{"formula": "BaSrO2", "sg": "Cmmm", "xc": "r²SCAN", "remark": "doubtful: the cell and its end members may not have kept one structure", "ΔH_mix relative to BaO (P42/mnm) and SrO (P42/mnm) [meV atom⁻¹]": 5.757}